Calculations on Cd6TeSe5 (P31m) with WC yield a directionally averaged hole effective mass (harmonic mean) of 0.136 mₑ.
Calculations on orthorhombic Fe2 Mn1 Pb3 (Cmmm, no. 65) with PET-OMat-S (machine-learned potential) (remark: without LO-TO splitting) yield an ω_max(Γ) of 209 cm-1.
With MACE-MPA-0 (machine-learned potential), we obtain for rhombohedral ordered Cd0.4Hg0.2Zn0.4S (R3m, no. 160) an elastic constant C44 of 15.67 GPa, a ν_H of 0.343, a polycrystalline longitudinal sound velocity of 4.010 km s⁻¹, a transverse acoustic velocity v_T in polycrystalline form of 1.960 km s⁻¹ and an elastic Debye temperature θ_D of 227.5 K.
When MgF2 (P42/mnm) is measured, the C33 is 201 GPa (single crystal), the C44 is 55.2 GPa (single crystal, 298 K, ultrasonic pulse), the Poisson's ratio is 0.269, the longitudinal speed of sound is 7.41 km/s (rutile, polycrystal, 298 K, ultrasonic pulse), the transverse speed of sound is 4.14 km/s (rutile, polycrystal) and the Debye temperature is 602 K (rutile type, derived from elastic constants). Calculations on sellaite (MgF2) with DFT-r2SCAN yield an elastic constant C33 of 216.8 GPa, an elastic constant C44 of 58.85 GPa, a ν_H of 0.280, a polycrystalline longitudinal sound velocity of 7.606 km s⁻¹, a transverse acoustic velocity v_T in polycrystalline form of 4.206 km s⁻¹ and an elastic Debye temperature θ_D of 632.6 K.
With r²SCAN+rVV10, we obtain for hexagonal B4 Ca1 Ti1 (P6/mmm, no. 191) a density of states within about 0.2 eV of the Fermi energy of 0.305 states/eV per atom, an isotropically averaged Drude plasma energy of 4.478 eV, an ω_p (basal plane) of 4.871 eV, a ħω_p,c of 3.565 eV, an orientationally averaged ρλ figure of merit of 12.66 10⁻¹⁶ Ω m² and an in-plane ρλ product of 10.90 10⁻¹⁶ Ω m².
Calculations on Na4Cd2S2TeSe (Cm) with DFT-r2SCAN yield an electron band mass of 0.17 mₑ.
Calculations on tetragonal B1 Mn2 (I4/mcm, no. 140) with PBEsol+DMFT yield a max. long-lived d moment (PM state) of 0.369 μB, a maximum short-time (τ = 0) d-shell moment of 1.976 μB and a mass enhancement m*/m of 1.464.
Calculations on In2Se (P-3m1) with WC yield a density of states within about 0.2 eV of the Fermi energy of 0.304 states/eV per atom and a Fermi velocity averaged over the Fermi surface of 7.968 10⁵ m/s.